Simulation summary

Cs2ZnGe3Se8 (P212121) / r2SCAN0 / calculated minimum direct band gap 3.37 eV; vs measured: band gap = 2.31 eV (orthorhombic)